crystal  symmetry  method  result
PdCo₅  P3̄m1  BLYP  density of states within about 0.2 eV of the Fermi energy 1.087 states/eV per atom; spin polarization ratio near the Fermi energy -72.53 %; max. atomic spin moment ms 1.800 μB
Zn₄CdSe₃Te₂  Cm  r2SCAN meta-GGA  volume per atom 26.1 Å3/atom